1. tetragonal Ag₂LaPd₅(100) surface in I4/mmm, thickness t = 10.4 Å: PBEsol surface energy σ 1.43 J/m^2
2. Pd2AuBi4 in R-3m, (10-11) surface, 11.8 Å film: LDA (remark: doubtful: it includes the strain energy of another functional's geometry) surface energy σ 0.80 J/m^2
3. monoclinic Cl₄HgIn₂Pb(010) surface in C2/m, thickness t = 4.3 Å: r2SCAN+SOC (remark: doubtful: it includes the strain energy of another functional's geometry) surface energy σ 0.13 J/m^2
4. cubic AlAu₂Sc(110) surface in Fm3̄m, thickness t = 11.5 Å: vdW-DF-cx (remark: doubtful: it includes the strain energy of another functional's geometry) surface energy σ 1.56 J/m^2